Calculated properties

| Crystal | Space group | Method | Result | measured |
|---|---|---|---|---|
| RhTiF6 | P-1 | r2SCAN+U shifted to the HSE06 gap | refractive index at 589 nm (at 21° from a) 1.86; refractive index at 589 nm (at 31° from c) 1.89; refractive index at 589 nm (at 58° from b) 1.97 | - |
| ZnSrPH | P4/nmm | r2SCAN shifted to the HSE06 gap | refractive index at 589 nm (across c) 2.97; refractive index at 589 nm (along c) 2.85 | - |
| Ca₄Sb₃ | Pbam | r2SCAN+rVV10 shifted to the HSE06 gap | refractive index at 589 nm (along a) 4.13; refractive index at 589 nm (along b) 4.43; refractive index at 589 nm (along c) 4.37 | - |
| GaBiTeO₆ | P312 | r2SCAN shifted to the HSE06 gap | refractive index at 589 nm (across c) 2.16; refractive index at 589 nm (along c) 2.17 | - |
| Fe₂AsP₃ | Pm | r2SCAN shifted to the HSE06 gap | refractive index at 589 nm (along b) 4.32; refractive index at 589 nm (at 5° from a) 4.54; refractive index at 589 nm (nearly perpendicular to the ab plane) 4.88 | - |
| Bi2(AsO5)(OH) | Cm | r2SCAN shifted to the HSE06 gap + spin-orbit coupling | refractive index at 589 nm (at 53° from c) 2.12; refractive index at 589 nm (at 15° from a) 2.29; refractive index at 589 nm (along b) 2.33 | - |
| YAg3P2S8 | C2/c | r2SCAN shifted to the HSE06 gap | refractive index at 589 nm (nearly perpendicular to the bc plane) 2.45; refractive index at 589 nm (at 5° from c) 2.52; refractive index at 589 nm (along b) 2.54 | - |
| PuTlCl₄ | C2/c | r2SCAN+rVV10 shifted to the HSE06 gap | refractive index at 589 nm (nearly perpendicular to the ab plane) 1.81; refractive index at 589 nm (along b) 1.83; refractive index at 589 nm (at 9° from a) 1.86 | - |
| In₃K₂RbF₁₂ | R3̄m | r2SCAN shifted to the HSE06 gap | refractive index at 589 nm (across c) 1.40; refractive index at 589 nm (along c) 1.42 | - |
| AgReO4 | I41/a | r2SCAN shifted to the HSE06 gap | refractive index at 589 nm (across c) 2.27; refractive index at 589 nm (along c) 2.23 | - |
| C₁₆H₁₇ClN₂O₃ | P1̄ | r2SCAN+rVV10 shifted to the HSE06 gap | refractive index at 589 nm (at 31° from b) 1.58; refractive index at 589 nm (at 41° from a) 1.94; refractive index at 589 nm (at 39° from c) 2.03 | - |
| C₁₁H₁₁N₃O₂ | Cc | r2SCAN+rVV10 shifted to the HSE06 gap | refractive index at 589 nm (at 15° from c) 1.66; refractive index at 589 nm (along b) 1.81; refractive index at 589 nm (at 16° from a) 1.98 | - |
| (NH₄)₂Fe₃(P₂O₇)₂·2H₂O | P2₁/c | r2SCAN+U+rVV10 shifted to the HSE06 gap | refractive index at 589 nm (along b) 1.64; refractive index at 589 nm (at 14° from c) 1.65; refractive index at 589 nm (at 24° from a) 1.65 | - |
| HfO2 | C2/m | r2SCAN shifted to the HSE06 gap | refractive index at 589 nm (along b) 1.90; refractive index at 589 nm (at 4° from a) 1.91; refractive index at 589 nm (nearly perpendicular to the ab plane) 1.96 | HfO2 (phase not stated): refractive index = 1.95 (infrared) |
| ReSeS | P1̄ | r2SCAN+rVV10 shifted to the HSE06 gap | refractive index at 589 nm (perpendicular to the ab plane) 3.15; refractive index at 589 nm (at 23° from b) 4.39; refractive index at 589 nm (at 6° from a) 4.72 | - |
| LiNa₂IBr₆ | P1 | r2SCAN+rVV10 shifted to the HSE06 gap | refractive index at 589 nm (at 59° from a) 1.69; refractive index at 589 nm (at 31° from c) 2.77; refractive index at 589 nm (at 44° from a) 3.28 | - |
| C₆H₁₅N₃O₁₀P₂ | P2₁ | r2SCAN+rVV10 shifted to the HSE06 gap | refractive index at 589 nm (at 6° from c) 1.51; refractive index at 589 nm (along b) 1.65; refractive index at 589 nm (nearly perpendicular to the bc plane) 1.67 | - |
| K2YSbTe4 | P2/m | r2SCAN+rVV10 shifted to the HSE06 gap | refractive index at 589 nm (nearly perpendicular to the ab plane) 3.17; refractive index at 589 nm (at 3° from a) 4.28; refractive index at 589 nm (along b) 4.34 | - |
| EuSrSi₂N₄ | I4̄ | r2SCAN shifted to the HSE06 gap | refractive index at 589 nm (across c) 2.26; refractive index at 589 nm (along c) 2.18 | - |
| MgCuLaS₃ | P2₁/m | r2SCAN shifted to the HSE06 gap | refractive index at 589 nm (at 50° from c) 2.66; refractive index at 589 nm (along b) 2.79; refractive index at 589 nm (at 36° from a) 2.86 | - |
| C₁₀H₄F₄O₂ | P1̄ | r2SCAN+rVV10 shifted to the HSE06 gap | refractive index at 589 nm (at 26° from b) 1.58; refractive index at 589 nm (at 33° from c) 1.68; refractive index at 589 nm (at 25° from a) 1.79 | - |
| Rh₃CuSr₂O₈ | Cm | r2SCAN shifted to the HSE06 gap | refractive index at 589 nm (along b) 1.52; refractive index at 589 nm (at 12° from a) 1.97; refractive index at 589 nm (at 24° from c) 2.31 | - |
| Rb2MgPa2Se6 | C2/m | r2SCAN+rVV10 shifted to the HSE06 gap | refractive index at 589 nm (perpendicular to the ab plane) 2.12; refractive index at 589 nm (along b) 2.31; refractive index at 589 nm (along a) 2.34 | - |
| NpSc₃K₃Te₈ | R3̄m | r2SCAN+rVV10 shifted to the HSE06 gap | refractive index at 589 nm (across c) 3.31; refractive index at 589 nm (along c) 2.76 | - |
| MnZnTe₂ | R3m | r2SCAN+rVV10 shifted to the HSE06 gap | refractive index at 589 nm (across c) 2.95; refractive index at 589 nm (along c) 2.92 | - |
| AuRbH | Cmmm | r2SCAN+rVV10 shifted to the HSE06 gap | refractive index at 589 nm (along a) 2.79; refractive index at 589 nm (along b) 2.20; refractive index at 589 nm (along c) 2.36 | - |
| CdKCsH₄ | Cmcm | r2SCAN shifted to the HSE06 gap | refractive index at 589 nm (along a) 1.76; refractive index at 589 nm (along b) 1.77; refractive index at 589 nm (along c) 1.75 | - |
| FeBaLiF₆ | P312 | r2SCAN+U shifted to the HSE06 gap | refractive index at 589 nm (across c) 1.49; refractive index at 589 nm (along c) 1.50 | - |
| Al₂InNaBr₈ | P3̄m1 | r2SCAN+rVV10 shifted to the HSE06 gap | refractive index at 589 nm (across c) 1.78; refractive index at 589 nm (along c) 1.81 | - |
| SrCdOSe | P63mc | r2SCAN shifted to the HSE06 gap | refractive index at 589 nm (across c) 2.36; refractive index at 589 nm (along c) 2.25 | - |
| SnAgSeF | P4/nmm | r2SCAN shifted to the HSE06 gap | refractive index at 589 nm (across c) 5.02; refractive index at 589 nm (along c) 3.23 | - |
| NaSbSeS | R3m | r2SCAN shifted to the HSE06 gap | refractive index at 589 nm (across c) 4.36; refractive index at 589 nm (along c) 3.38 | - |